| crystal | space group | case | expt. | theory | result |
|---|---|---|---|---|---|
| rock-salt NaCl | Fm3̄m | - | shear modulus = 14.8 GPa, Young's modulus = 38 GPa (cubic, 293 K, polycrystal average from single-crystal data), C11 = 48.7 GPa (halite, single crystal), C12 = 12.6 GPa (single crystal) | PBE | hole conductivity effective mass (directional harmonic mean) 1.367 mₑ; G_VRH 14.18 GPa; Hill-averaged Young's modulus 35.45 GPa; C11 47.18 GPa; C12 11.82 GPa |
| zinc-blende beryllium selenide | - | -1.5% uniaxial deformation along [111] | - | r²SCAN | elastic strain energy 2.074 meV atom⁻¹; tension-positive uniaxial stress -2.501 GPa |